Computed values

MS2 gives HfNb2MoS2 (P4mm) a density of 8.30 g/cm³ and a states at Fermi level of 0.62 per eV per atom.
r²SCAN predicts that the (100) surface of LiAlH4 (Pnc2) has a surface energy of 0.56 J/m².
r2SCAN+rVV10 predicts that TaSc$_2$FeS$_6$ (Imma, no. 74) has a largest atomic moment of 3.29 μB, a magnetisation of 0.00 T, a size of the spin polarisation at Fermi level of 0.00 % and a lead of parallel spins over the best other order of -12 meV per magnetic atom.
r²SCAN gives the (01-18) surface of ScNi4Al3 (R-3m) (no spin) a surface energy of 1.59 J/m².
r²SCAN gives Ta$_3$YN$_6$ (P6$_3$/m, no. 176) a formation energy of -1.42 eV per atom.
r2SCAN+rVV10 predicts that Mg$_{10}$Bi$_2$Te$_7$ (Imm2, no. 44) has a density of 4.13 g/cm³, an energy above competing phases of 37 meV/atom and a cohesive energy of 2.95 eV/atom.
HSE06 gives RhMgLiH$_6$ (F$\bar{4}$3m, no. 216) a computed band gap of 3.77 eV.
r²SCAN predicts that InRhCoZr (F$\bar{4}$3m, no. 216) has a formation energy of -0.58 eV per atom.